Calculated properties

Within r2SCAN meta-GGA, CsPd2Ag [R-3m] is found to have a magnetic moment of 0.0 μB per atom.
Nb3Se2S4 [P-6m2] was studied in DFT (PBE), where its magnetic moment equals 0.0 μB per atom.
NiIrGaGe [R3] was studied in r2SCAN meta-GGA, where its magnetic moment equals 0.0 μB per atom.
Zr2Si2TeS [P4mm] was studied in r2SCAN+rVV10, where its magnetic moment equals 0.0 μB per atom.
Within r2SCAN+rVV10, Th2N2ICl [P4mm] is found to have a magnetic moment of 0.0 μB per atom.
MgIn2Se4 [I-4] was studied in r2SCAN meta-GGA, where its magnetic moment equals 0.0 μB per atom.
Rh3SnSi2 [Cmcm] was studied in r2SCAN meta-GGA, where its magnetic moment equals 0.0 μB per atom.
Ba2MnTeO6 [Fm-3m] was studied in r2SCAN+U, where its magnetic moment equals 0.0 μB per atom.
LaAuBi [P63/mmc] was studied in DFT (PBE), where its magnetic moment equals 0.0 μB per atom.
Within r2SCAN meta-GGA, Sr2PdAs2 [Immm] is found to have a magnetic moment of 0.0 μB per atom.
Within r2SCAN+rVV10, Th2PtGe2As [Imm2] is found to have a magnetic moment of 0.0 μB per atom.
RaSrNi2Si2 [Pcca] was studied in r2SCAN meta-GGA, where its magnetic moment equals 0.0 μB per atom.
ThMgSb [I4/mmm] was studied in DFT (PBE), where its magnetic moment equals 0.0 μB per atom.
Within r2SCAN meta-GGA, Eu2O2S [P-3m1] is found to have a magnetic moment of 2.4 μB per atom.
Within r2SCAN+rVV10, AcIr3B [Pm-3m] is found to have a magnetic moment of 0.0 μB per atom.
Within r2SCAN+rVV10, BeInF5 [Pnma] is found to have a magnetic moment of 0.0 μB per atom.
Mg2ZnO3 [Immm] was studied in r2SCAN meta-GGA, where its magnetic moment equals 0.0 μB per atom.
Pd2In3Sn [C2/m] was studied in r2SCAN meta-GGA, where its magnetic moment equals 0.0 μB per atom.
Within r2SCAN meta-GGA, NaBaSb [P-62m] is found to have a magnetic moment of 0.0 μB per atom.
Y2CrO6 [I-42m] was studied in r2SCAN meta-GGA, where its magnetic moment equals 0.0 μB per atom.
Within r2SCAN+rVV10, K2ZrO3 [Cmcm] is found to have a magnetic moment of 0.0 μB per atom.
Within r2SCAN meta-GGA, TlGdO2 [R-3m] is found to have a magnetic moment of 0.0 μB per atom.
Within r2SCAN meta-GGA, Pb3ZnW3O12(OH)2 [R-3m] is found to have a magnetic moment of 0.0 μB per atom.
γ-MoC was studied in r2SCAN meta-GGA, where its magnetic moment equals 0.0 μB per atom.